Simulation summary

Compound, Space group, Case, Method, Remark, Result
Ga₅NP₂As₂, "Imm2, No. 44", "neutral Ga vacancy (V(Ga)) (next to 1 As and 3 P), 30-atom cell", DFT (r2SCAN), -, calculated maximum gap around the Fermi energy 0.838 eV; calculated highest occupied to lowest unoccupied eigenvalue gap 0.000 eV
Cs₂NaTiCl₆, -, "(110) slab, about 11 Å thick", SOGGA, -, work function Φ 3.78 eV
Ca₅Pd₄Ag, "P4/mmm, No. 123", -, DFT (r2SCAN), -, atomic volume 22.2 Å3/atom
BePbZn₆S₈, "Cm, No. 8", "neutral S vacancy (V(S)) (site 2 of 8), 32-atom cell, from the pure elements", hybrid DFT (HSE06), -, ΔE_f 3.65 eV
Fe₄CoPt₃, "I4/mmm, No. 139", -, PET-OMat-S (machine-learned potential), -, G_H 71.06 GPa; polycrystalline Young's modulus (Hill) 188.6 GPa; C11 225.9 GPa; C12 130.7 GPa; C13 170.3 GPa; C33 281.7 GPa
NbTe₃, "P2₁/m, No. 11", -, r2SCAN+D3(BJ), -, ΔH_f -0.38 eV/atom
Sr2Ag2ZrSe3S2, C2/m, -, BLYP, doubtful: it includes the strain energy of another functional's geometry, ΔH_f -1.38 eV/atom
Ga₇Te₁₀, "R32, No. 155", "substitutional Zr impurity at the Ga site (Zr(Ga)) (site 1 of 3), 1 in 14", DFT-PBEsol, -, substitution energy E_sub 0.80 eV
Ti₄Zn₂Al₃Ga₃, "Cm, No. 8", -, PET-OMAD-S (machine-learned potential), -, G_H 72.45 GPa; polycrystalline Young's modulus (Hill) 177.6 GPa; highest Γ-point phonon frequency of the simulation cell 343.7 cm⁻¹; Ti₂ZnAl₃–Ti₂ZnGa₃ mixing energy (Cmmm endmembers as reference) -3.850 meV per atom; Voigt-Reuss-Hill Poisson ratio ν_VRH 0.226; longitudinal wave speed c_L in a polycrystal 6.035 km s⁻¹
ZrPtGa, P-62m, -, DFT-PBEsol, -, ΔH_f -1.01 eV/atom
YCu₃P₂, "C2/m, No. 12", "(001) facet, 19.0 Å film", hybrid DFT (HSE06), -, D(E) averaged from about 0.2 eV below to about 0.2 eV above E_F 0.178 states/eV per atom
Ta4Ir, I4/m, "(100) surface, 7.1 Å film", DFT (r2SCAN), -, D(E) averaged from about 0.2 eV below to about 0.2 eV above E_F 0.846 states/eV per atom